Simulation summary

Within r²SCAN, CuPS [Pnma] is found to have a number of electrons in occupied 3d states per Cu atom of 9.7, a normalized first moment of the occupied Cu 3d projected density of states about E_F of -2.99 eV, a number of electrons in occupied 3p states per P atom of 3.3, a number of electrons in occupied 3p states per S atom of 4.7 and a normalized first moment of the occupied S 3p projected density of states about E_F of -4.87 eV.
Cu2NiAlS4 [C2] was studied in r²SCAN, where its number of electrons in occupied 3d states per Cu atom equals 9.6, its normalized first moment of the occupied Cu 3d projected density of states about E_F equals -2.22 eV, its number of electrons in occupied 3d states per Ni atom equals 8.5, its normalized first moment of the occupied Ni 3d projected density of states about E_F equals -2.64 eV, its number of electrons in occupied 3p states per Al atom equals 1.6 and its number of electrons in occupied 3p states per S atom equals 4.8.
Within r²SCAN, NbPt2Zn [P4/mmm] is found to have a number of electrons in occupied 4d states per Nb atom of 4.2, a normalized first moment of the occupied Nb 4d projected density of states about E_F of -2.81 eV, a number of electrons in occupied 5d states per Pt atom of 9.0, a normalized first moment of the occupied Pt 5d projected density of states about E_F of -4.02 eV, a number of electrons in occupied 3d states per Zn atom of 10 and a normalized first moment of the occupied Zn 3d projected density of states about E_F of -7.65 eV.
Within r²SCAN+U+rVV10, TlCoMnCl6 [P1] is found to have a number of electrons in occupied 6s states per Tl atom of 1.9, a barycentre of the filled part of the Tl 6s band referenced to the valence band edge E_v of -3.03 eV, a number of electrons in occupied 6p states per Tl atom of 0.7, a number of electrons in occupied 3d states per Co atom of 7.2, a barycentre of the filled part of the Co 3d band referenced to the valence band edge E_v of -3.31 eV and a number of electrons in occupied 3d states per Mn atom of 5.1.
HgO [I4/mmm] was studied in r²SCAN, where its number of electrons in occupied 5d states per Hg atom equals 9.9, its normalized first moment of the occupied Hg 5d projected density of states about E_F equals -5.64 eV, its number of electrons in occupied 2p states per O atom equals 5.1 and its normalized first moment of the occupied O 2p projected density of states about E_F equals -2.84 eV.
Within r²SCAN, LiPd2Au5 [I4/mmm] is found to have a number of electrons in occupied 4d states per Pd atom of 9.4, a normalized first moment of the occupied Pd 4d projected density of states about E_F of -2.30 eV, a number of electrons in occupied 5d states per Au atom of 9.8 and a normalized first moment of the occupied Au 5d projected density of states about E_F of -4.20 eV.
Within r²SCAN, Y4NiZn3 [P4/mmm] is found to have a number of electrons in occupied 4d states per Y atom of 2.4, a normalized first moment of the occupied Y 4d projected density of states about E_F of -1.82 eV, a number of electrons in occupied 3d states per Ni atom of 8.9, a normalized first moment of the occupied Ni 3d projected density of states about E_F of -1.74 eV, a number of electrons in occupied 3d states per Zn atom of 9.9 and a normalized first moment of the occupied Zn 3d projected density of states about E_F of -7.24 eV.
Within r²SCAN, Ba4Zn3Ga2 [C2/m] is found to have a number of electrons in occupied 5p states per Ba atom of 6.0, a normalized first moment of the occupied Ba 5p projected density of states about E_F of -14.28 eV, a number of electrons in occupied 3d states per Zn atom of 10, a normalized first moment of the occupied Zn 3d projected density of states about E_F of -7.20 eV, a number of electrons in occupied 4s states per Ga atom of 1.6 and a normalized first moment of the occupied Ga 4s projected density of states about E_F of -5.87 eV.